We ran ωB97M-V/SMD//B3LYP-D4 with 12 explicit outer waters and a learned potential's vibrations on the aqueous conversion of [Zn(C4H2O4)(H2O)5] (octahedral, singlet, ligand bound by 1 carboxyl O) to [Zn(C4H2O4)(H2O)3] (trigonal bipyramidal, singlet, ligand bound by 2 carboxyl O) (balanced by liquid water; ligand, in any protonation state: maleate) (remark: not checked against measurements; unsure by about 10 kJ/mol) and found that its standard Gibbs free energy change at 25 °C is 17.0 kJ/mol.
When H trapped at a vacancy of N in TaN (space group P-6m2) is calculated with PBEsol on rescaled r2SCAN geometries (remark: not checked against measurements), the log10 of the vacancy concentration per host atom required to trap 50% of the H at 100 °C is -11.6, the log10 of the vacancy concentration per host atom required to trap 50% of the H at 400 °C is -6.9 and the log10 of the vacancy concentration per host atom required to trap 50% of the H at 800 °C is -4.8.
When the reaction Al(Me-amd)(C2H5)2* → Al(C2H5)2* + Me-amd* on Al/Rh-terminated RhAl(110) (Me-amd: N,N'-dimethylacetamidinate) is calculated with r2SCAN+rVV10//rev-vdW-DF2 (remark: the same calculation in rev-vdW-DF2 missed its lab check; only an estimate, as no saddle converged), the forward activation barrier from the adsorbed reactant is 0.13 eV and the apparent activation barrier, referenced to the gas-phase reactant is -1.92 eV.
When the process e⁻ + Ru(CO)<sub>2</sub>(N<sub>2</sub>) → Ru(CO)(N<sub>2</sub>)⁻ + CO (DEA, gas phase) is calculated with ωB97M-V//ωB97X-D3(BJ) (remark: not checked against measurements), the E<sub>th</sub> (thermochemical, 0 K) is 0.48 eV.
We ran r2SCAN+rVV10 on the reaction HfCp2Cl2 → Hf(C5H5)2Cl* + Cl* (HfCp2Cl2 = dichlorobis(cyclopentadienyl)hafnium) at a full inhibitor layer of acetylacetone (enol) (bound by Hacac → C5H7O2* + ½ H2; 2.7 per nm²), less one molecule per cell, on clean Cu(111) surface (simulation cell cross-section 1.48 nm²) (remark: the inhibitors move aside, over an unknown barrier) and found that its atoms-in-molecules (AIM) charge of the reacting Cu atom at the transition state is -0.01 e, its atoms-in-molecules (AIM) charge of the reacting Hf atom at the transition state is 2.06 e and its atoms-in-molecules (AIM) charge of the reacting Cl atom at the transition state is -0.64 e.
When the gas-phase dissociation GaEtCl2⁺ → GaEtCl + Cl⁺ is calculated with ωB97M-V//ωB97X-D3(BJ) (remark: not checked against measurements), the 0 K dissociation energy is 7.65 eV.
When Ni-site Mg in the Σ5 (310)/[001] symmetric tilt GB of NiAl with the CsCl structure (areal solute density 1.29 atoms/nm²) is calculated with r²SCAN (remark: not checked against measurements), the minimum E<sub>seg</sub> with respect to an equivalent bulk NiAl site (negative if bound) is -1.13 eV.
We ran rev-vdW-DF2 on the reaction CH2NH2* → CHNH2* + H* on Mo/Si-terminated tetragonal MoSi2(110) and found that its C-H bond length in the transition state (breaking bond) is 1.59 Å, its absolute value of the transition-state imaginary frequency, frozen slab is 904 cm-1, its net Bader charge of the adsorbate at the transition state is -1.09 e and its ZPE correction to the forward barrier is -0.15 eV.
We ran RPBE//r2SCAN+rVV10 on the reaction HfCl3* → HfCl2* + Cl* (further dissociation; following HfCl4 → HfCl3* + Cl*; the grafted Hf is bonded to three N of the surface) on bare β-Si3N4(0001) (1.50 nm² cell) (remark: not checked against measurements) and found that its reaction energy (negative = exothermic) is 0.67 eV.
We ran r2SCAN + a Boltzmann size-effect model on tetragonal pentamolybdenum trisilicide ((001) single crystal, in-plane transport perpendicular to [100], fully diffuse surface scattering (p = 0)) (remark: not checked against measurements; its bulk resistivity comes from a calculation that missed its lab check) and found that its square-wire resistivity at 295 K and 5 nm linewidth is 73.2 uOhm cm, its square-wire resistivity at 295 K and 10 nm linewidth is 55.5 uOhm cm and its square-wire resistivity at 295 K and 20 nm linewidth is 47.1 uOhm cm.
When the aqueous cleavage of the Si-O bond of SiF3-OSi(CH3)3 (a cluster model of a silylated oxide or low-k film) by HF2⁻ (3 further explicit waters, etchant at 1 mol/L, an alternative to the lowest path found, associative path) is calculated with r2SCAN-D4/SMD//B3LYP-D4 (remark: this method missed its lab check; rough, as a constrained structure stands in for a saddle), the Gibbs free energy barrier at 25 °C (largest rise from the reactants or any preceding minimum) is 27.8 kJ/mol.
We ran transition-state theory with Eckart tunneling on r2SCAN-D4//ωB97X-D3(BJ) on the gas-phase ligand exchange WOCl4 + Al(N(CH3)2)3 → WO(N(CH3)2)Cl3 + Al(N(CH3)2)2Cl (remark: not checked against measurements; in ωB97M-V at 300 °C it's limited by collisions, so only an upper bound; overstated, as the saddle lies below the reactants) and found that its log10 rate constant (cm3 molecule-1 s-1, 100 °C, high-P limit) is -9.7, its log10 rate constant (cm3 molecule-1 s-1, 200 °C, high-P limit) is -9.6, its log10 rate constant (cm3 molecule-1 s-1, 300 °C, high-P limit) is -9.6 and its log10 rate constant (cm3 molecule-1 s-1, 400 °C, high-P limit) is -9.6.